{"compound": "MnVReO7", "space_group": "R3", "method": "r²SCAN+U", "largest atomic moment [μB]": 4.05, "magnetisation [T]": 0.00, "lead of parallel spins over the best other order [meV per magnetic atom]": -3}
{"compound": "Ir2TiGa", "space_group": "I4/mmm", "method": "r²SCAN", "remark": "the magnetic order is undecided", "largest atomic moment [μB]": 0.34, "magnetisation [T]": 0.17, "size of the spin polarisation at Fermi level [%]": 2, "lead of parallel spins over the best other order [meV per magnetic atom]": 5}